Calculated properties

Task: estimate the harmonic transition-state theory on RPBE//rev-vdW-DF2 result for Al(CH3)3_ads + MoO2I2_ads → Al(CH3)3I_ads + MoO2I_ads over Mo(110) (remark: close to its periodic image, so may depend on the cell's size; only an estimate, as no saddle converged).
Answer: log10 of the forward rate constant in s⁻¹ (200 °C, per site at unit coverages) -1.1, log10 of the forward rate constant in s⁻¹ (300 °C, per site at unit coverages) 1.5 and log10 of the forward rate constant in s⁻¹ (400 °C, per site at unit coverages) 3.3

Q: What does harmonic transition-state theory on RPBE//rev-vdW-DF2 give for Al(CH3)2F(ads) → Al(CH3)F(ads) + CH3(ads) on Rh(111)?
A: The log10 of the forward rate constant in s⁻¹ (200 °C) is 11.8, the log10 of the forward rate constant in s⁻¹ (300 °C) is 11.9, the log10 of the forward rate constant in s⁻¹ (400 °C) is 11.9, the log10 of the backward rate constant in s⁻¹ (300 °C, per site at unit coverages) is 10.9 and the log10 of the reaction probability per collision from the gas (300 °C) is -0.3.